Simulation summary

With transition-state theory on optB88-vdW//r2SCAN+rVV10, we obtain for MoOCl4 adsorbed on a full inhibitor layer of bis(dimethylamino)dimethylsilane (bound by SiMe2(NMe2)2 → SiC6H17N2* + ½ H2; 2.0 per nm²) on clean molybdenum (110) surface (1.54 nm² periodic slab, gas held at 10 Pa) (remark: not checked against measurements; the adsorbed precursor is ionized, so this holds only at about one per cell; with estimated vibrations) a log10 of the equilibrium fractional coverage of the molecular (non-dissociated) precursor state at 400 °C, ignoring its reactions of 0.0. With CCSD(T)//ωB97X-D3(BJ), we obtain for the reaction AlH2(PH3)(g) → AlH(PH3)(g) + H(g) (remark: not checked against measurements) a D_0 of 2.38 eV. With rev-vdW-DF2, we obtain for the surface reaction iPr-amd(ads) + CH3OH(ads) → HiPr-amd(ads) + CH3O(ads) on Co(0001) (HiPr-amd: N,N'-diisopropylacetamidine, iPr-amd: N,N'-diisopropylacetamidinate) (remark: not checked against measurements) a ΔE_rxn (species adsorbed separately) of -0.44 eV. With r2SCAN+rVV10 + harmonic transition-state theory, we obtain for an O vacancy near the interface of amorphous SiO2 on monolayer MoS2 (2.5 Å into the amorphous SiO2 from interface 1, total charge +1, reaction: Si-H-Si → Si-Si + H on a nearby anion) (remark: one path at one site in one model; may include a change elsewhere in the stack; only H's modes are counted; no tunnelling; not checked against measurements) a H/D KIE for the forward step at 125 °C of 1.7 and a H/D KIE for the forward step at 400 °C of 1.5. Calculations on a silicon vacancy near the interface between SiO2 and Si0.75Ge0.25(001) strained to the Si lattice (4.8 angstroms inside the Si0.75Ge0.25 from interface 2, at a site with 1 Ge and 3 Si bonds) with hybrid DFT (HSE06) (remark: one site in one model; a nearby site is lower; a lower state of another sort isn't counted; includes a wider rearrangement of the stack; this method missed its lab check) yield a Fermi level position above the Si0.75Ge0.25 VBM where the stable charge state changes between -1 and -2 of 0.90 eV, a CTL (-1/-2) depth below the Si0.75Ge0.25 CBM of 0.01 eV, a (-1/-2) charge transition level above the a-SiO2 VBM of 5.31 eV and a depth of the (-1/-2) defect level below the conduction band edge of amorphous SiO2 of 2.17 eV. Calculations on a freestanding (111)-oriented Hf0.5Zr0.5O2 thin film 8 cation layers thick, cut from the ferroelectric orthorhombic Pca2_1 phase (polar axis along c, alternating Hf and Zr planes, 4 H2O adsorbed on each surface and 1 H⁺ transferred from the positive to the negative surface per 45 Å² cell) with r2SCAN on r2SCAN+rVV10 geometries (remark: not checked against measurements) yield a surface energy γ (mean of both faces, relative to the crystal and free H2O at 0 K) of -0.33 J/m^2, an energy with respect to the bulk monoclinic (P21/c) phase and isolated H2O at 0 K of -3.4 meV per cation, a bulk energy difference ΔE, parent phase minus monoclinic (P21/c) phase of 54.6 meV per cation and an E_ads(H2O) per cell vs. the bare slab (negative = favourable) of -10.353 eV. With DD-RSH-CAM + a hydrogenic model with r2SCAN's band mass, we obtain for the point defect Mg_i in ordered In0.75Al0.25As [P-43m] (atomically ordered alloy) (remark: a lower state may be missing; spin-orbit coupling matters here, and is left out; this method missed its lab check) a (+2/+1) CTL above the VBM of 1.13 eV, a (+2/+1) CTL below the CBM of 0.02 eV, a (+1/0) CTL above the VBM of 1.15 eV and a (+1/0) CTL below the CBM of 0.00 eV. Calculations on Al0.75Sc0.25N (wurtzite), In content 16.7% of cation sites (zero pressure, single Al28Sc12In8N48 SQS realization, uniform (no nucleation or domain walls) switching through the layered hexagonal structure) with DFT-PBEsol (remark: not checked against measurements) yield a ferroelectric switching energy barrier of 142.7 meV per formula unit, a ΔE between final and initial polarization states, E_final − E_initial, with dopants kept on their original sites of 2.4 meV per formula unit and a spontaneous polarization P_s (half the switched charge along c) of 115.7 μC/cm². With PBE0-D3(BJ)/SMD//B3LYP-D4, we obtain for aqueous-phase Si–C bond cleavage by H2O in Si(OH)3-CH(SiH3)2 (SiC or SiCO cluster model) (microsolvated by 3 additional waters, in pure water, associative channel) (remark: this method missed its lab check) a Gibbs energy of activation at 25 °C taken as the largest increase from the reactants or any preceding minimum of 145.5 kJ/mol and a log10 of the reaction rate per bond in 1/s from the Eyring equation for pure water at 25 °C of -12.7. With r2SCAN+rVV10, we obtain for a surface Ta atom (bonded to 5 N, and to N of the adsorbate; 0.4 Å below the adsorbate-free surface's top heavy atom; one of 2 alike) beside intact adsorbed HfCp(NMe2)3 on bare cubic TaN(100), distorted (coverage 0.65 per nm²) (remark: the thin slab distorts; the surface is metastable, as it has a lower form; a bond of the surface opens) a shortest Ta-N bond distance of 2.23 angstrom, a d_max(Ta–N) of 2.48 angstrom and a Ta–N bond length to the adsorbate of 2.21 angstrom. With harmonic transition-state theory on RPBE//rev-vdW-DF2, we obtain for the dissociation of adsorbed SiF3N(CH3)2 into adsorbed N(CH3)2 and SiF3 on the Si-terminated Mo3Si(110) surface (remark: DFT didn't follow the whole path) a log10 of the reverse rate coefficient in s⁻¹ per surface site at 300 °C, for unit coverages of the reacting species of 3.4 and a log10 of the reactive sticking probability at 300 °C of -14.8. Calculations on a vacancy of Pd in free-standing monolayer PdS2 (pentagonal) with rev-vdW-DF2 (remark: such values missed their lab check) yield a (+1/0) CTL above the VBM of -0.34 eV, a (+1/0) CTL below the CBM of 1.64 eV, a CTL (+1/0) w.r.t. vacuum of -6.12 eV, a (0/-1) CTL above the VBM of 0.74 eV, a (0/-1) CTL below the CBM of 0.56 eV and a CTL (0/-1) w.r.t. vacuum of -5.04 eV. Calculations on an O atom (neighbours Zn at 1.90 Å (which has 3 O), Ga at 1.96 Å (5 O), In at 2.23 Å (5 O), In at 2.49 Å (5 O); 3.26 Å from the defect) at an O vacancy (charge +2; the missing O was bonded to 1 Ga and 2 Zn; nearest metals Zn at 2.1 Å, Zn at 3.1 Å, Zn at 3.3 Å, Zn at 3.4 Å and In at 3.4 Å) in reduced-density amorphous InGaZnO4 (ρ = 5.24 g cm⁻³) with HSE06 on r2SCAN geometries (remark: such values missed their lab check; a learned potential made the glass; includes a lasting rearrangement of the glass) yield a ¹⁷O QCC (C_Q) of 1.95 MHz and an asymmetry parameter of the nuclear quadrupole interaction of 0.41. Calculations on the gas-phase dissociative electron attachment e⁻ + VEtCl3 → VEtCl2⁻ (rearranged) + Cl with PBE0-D3(BJ)//ωB97X-D3(BJ) (remark: not checked against measurements) yield a 0 K thermochemical threshold energy of 1.35 eV. Calculations on the reaction (Cp)* → cyclo[CCHCHCHCH]* + H* on Al-terminated θ-CuAl2(001) with r2SCAN+rVV10//rev-vdW-DF2 (remark: the same calculation in rev-vdW-DF2 missed its lab check; a much lower path may exist) yield a reaction barrier measured from the adsorbed reactant of 1.23 eV. With LAK on r2SCAN geometries, we obtain for a Ga atom (bonded to 5 O; 2.57 Å from the defect) at interstitial H (charge +1; as a hydroxyl; nearest metals Zn at 2.4 Å, Ga at 2.6 Å, Ga at 2.6 Å, Zn at 2.8 Å and Zn at 2.8 Å) in gallium zinc oxide (amorphous, 5 Ga per 1 Zn) (remark: such values missed their lab check; a learned potential made the glass) a C_Q(⁷¹Ga) of 8.4 MHz. Calculations on the gas-phase dissociation Ge(CH2SiMe3)Cl3 → GeCl3 + CH2SiMe3 with B2GP-PLYP-D3(BJ)//ωB97X-D3(BJ) (remark: not checked against measurements) yield a D_0 of 3.47 eV. Calculations on AlN in the NaCl (B1) structure with 18.8% hafnium on the metal sites and compensating metal vacancies on 6.25% of them (0 GPa, Al36Hf9N48 quasirandom supercell, single configuration) with DFT (LDA) (remark: the same calculation in r2SCAN+rVV10 missed its lab check) yield a total energy difference with respect to the wurtzite phase of 58.9 meV per formula unit. Calculations on the reaction PH3(g) → PH2* + H* (dissociative adsorption) at two atoms of one trimer (bare As and bare As) on clean GaAs(111)B(2×2) slab (surface supercell of 1.66 nm²) with HSE06-D3(BJ)//r2SCAN+rVV10 (remark: r2SCAN+rVV10 missed its lab check on barriers) yield a forward reaction barrier from the adsorbed state of 1.62 eV, a transition state energy with respect to the isolated reactants of 1.23 eV, a ΔE‡_rev of 1.44 eV and an overall energy barrier (largest rise from any state to a later one) of 1.62 eV. Calculations on Be on Al's site in zinc-blende AlP [F-43m] (charge -1, no free-carrier scattering, 1e20 defects/cm³) with HSE06 (partly with r2SCAN force constants) + T-matrix and Boltzmann transport (remark: the same calculation in r2SCAN missed its lab check on dopants that give free carriers; the defect's scattering is probably a little low) yield a k_L (T = 300 K, boundary scattering length 20 nm) of 12.5 W/mK, a k_L (T = 300 K, boundary scattering length 100 nm) of 28.7 W/mK and a k_L (T = 300 K, boundary scattering length 1000 nm) of 56.1 W/mK. Calculations on the reaction Al(CH3CH(CH2)CH3)3Cl* + ScCl2* → Al(CH3CH(CH2)CH3)2Cl* + Sc(CH3CH(CH2)CH3)Cl2* on Al/Sc-terminated Al3Sc(111) with harmonic transition-state theory on rev-vdW-DF2 (remark: this method missed its lab check on barriers; the saddle is only one stage's, and another may be higher; DFT didn't follow the whole path) yield a log10 of the site-normalized forward rate constant in s⁻¹ at unit coverages, 200 °C of 9.0, a log10 of the site-normalized forward rate constant in s⁻¹ at unit coverages, 300 °C of 9.7, a log10 of the site-normalized forward rate constant in s⁻¹ at unit coverages, 400 °C of 10.2 and a log10 of the reverse rate coefficient in s⁻¹ per surface site at 300 °C, for unit coverages of the reacting species of 1.6. With harmonic transition-state theory on rev-vdW-DF2, we obtain for dissociation of adsorbed SiI3OC(CH3)(CHC(CH3)(O)) into adsorbed acetylacetonate (acac) and adsorbed SiI3 on the Co/Si-terminated (100) surface of CoSi (acac: acetylacetonate) (remark: this method missed its lab check on barriers; a lower, chelated state may have been missed; only an estimate, as no saddle converged; further bonds break past the saddle) a log10(k_f/s⁻¹) at 200 °C of 7.5, a log10(k_f/s⁻¹) at 300 °C of 8.7 and a log10(k_f/s⁻¹) at 400 °C of 9.6. With one-shot HSE06 on r2SCAN+rVV10 orbitals and geometries, we obtain for a freestanding (100)-oriented HfO2 thin film 2 cation layers thick, cut from the ferroelectric orthorhombic Pca2_1 phase (polar direction c, at the film's own equilibrium in-plane lattice, areas of the bulk-truncated cell, no surface passivation) (remark: not checked against measurements) a bulk energy difference ΔE, parent phase minus monoclinic (P21/c) phase of 71.9 meV per cation. Calculations on the aqueous cleavage of the Si-Si bond of Si(AsH2)(SiH3)(OH)-SiH3 (a cluster model of silicon with arsenic) by HF2⁻ (3 extra explicit H2O, [etchant] = 1 M, associative pathway) with r2SCAN-D4/SMD//B3LYP-D4 (remark: this method missed its lab check; in ωB97M-V/SMD it lies below a neighboring minimum, so is no barrier from that side) yield a Gibbs free energy of TS3 (3 H transfers) relative to the separated reactants at 25 °C of 46.7 kJ/mol. With rev-vdW-DF2, we obtain for the band of the O-H stretch of hydrogen-bonded OH bonded to Si (the higher in wavenumber of 2 such; one mode per cell) at the reacting site before the step O-Hf(C5H5)(NMe2)2* → O-HfH(C5H5)(NMe2)* + MeN=CH2 (earlier: HfCp(NMe2)3 binds at O-H and loses NMe2 as HNMe2) on hydroxylated α-cristobalite SiO2(101) (single silanols, 4.9 OH/nm²) (simulation cell of 1.6 nm²) (remark: not checked against measurements) an infrared intensity per cell for polarization perpendicular to the surface of 17 km/mol. With RPBE//rev-vdW-DF2, we obtain for splitting of RuCl2(CO)2* into RuCl2(CO)* and CO* on the (0001) face of ruthenium with preadsorbed nitrogen at 5.9 × 10¹⁴ cm⁻² (A = 1.02 nm²) (remark: the barrier may be too high, as the path starts above the reactants' lowest state; the saddle has no imaginary mode on a rigid slab) a reaction barrier measured from the adsorbed reactant of 1.50 eV and an E_TS(covered) − E_TS(clean), both relative to the gas phase of 2.34 eV. Calculations on gaseous GeH2(PH3) (name: dihydrido(phosphine)germanium) with binary-encounter-Bethe (BEB) theory on Hartree-Fock orbitals with an ωB97M-V threshold (remark: not checked against measurements) yield a rate coefficient for ionization by electron impact (Maxwell–Boltzmann distribution, k_BT_e = 2 eV) of 7.5e-16 m³/s, a rate coefficient for ionization by electron impact (Maxwell–Boltzmann distribution, k_BT_e = 3 eV) of 4.4e-15 m³/s, a rate coefficient for ionization by electron impact (Maxwell–Boltzmann distribution, k_BT_e = 5 eV) of 2.2e-14 m³/s and a rate coefficient for ionization by electron impact (Maxwell–Boltzmann distribution, k_BT_e = 10 eV) of 8.9e-14 m³/s. Calculations on the point defect As_Ga in CuAu-type In0.5Ga0.5As (In and Ga in alternate (001) planes (the real alloy is mostly random), charge +2, atom: As with 4 As at 2.49 Å, part of the defect) with DFT (r2SCAN) yield a ground-state Bader charge of As of 0.10 e. Calculations on the ligand transfer F* + AlCl(CH3)2 → CH3* + AlFCl(CH3), which hands CH3 to a top Al atom (originally bonded to 5 F) on α-AlF3(01-12) at its fivefold site (1.92 nm² cell) with rev-vdW-DF2//r2SCAN+rVV10 (remark: r2SCAN+rVV10 missed its lab check on barriers; a higher saddle may lie on the way; the saddle may be that of another motion) yield an intrinsic barrier from the adsorbed state of 0.75 eV, a TS energy relative to separated reactants of -1.14 eV, an E_a,rev (from the adsorbed products) of 0.45 eV and a maximum energy climb along the path through desorption, from any state to a later one of 2.69 eV. With r2SCAN+rVV10, we obtain for a 3-atom Mo cluster on Si(100)-(2×1), with one F on each dimer atom (lowest form found, including any reaction with the surface) (remark: this method missed its lab check; an atom lies within the surface; it reacts with the surface, and a lower structure may well be missing) a formation energy per atom with respect to bulk metal of 2.19 eV and a binding energy per atom relative to free atoms (positive = bound) of 3.80 eV. With CCSD(T)//ωB97X-D3(BJ), we obtain for the gas-phase negative-ion formation process OsBr + e⁻ → Br⁻ + Os (remark: not checked against measurements; includes a large, rough spin-orbit shift) a 0 K thermochemical threshold energy of -0.42 eV. Calculations on gaseous Pb(OH) (name: hydroxolead) with r2SCAN-D4//ωB97X-D3(BJ) (remark: not checked against measurements) yield a vertical ionisation energy (VIE) of 7.15 eV, an adiabatic ionisation potential (AIP) of 7.06 eV, a vertical electron affinity EA_v of 0.76 eV, an adiabatic electron affinity E_ea of 0.88 eV and an anion VDE of 0.91 eV.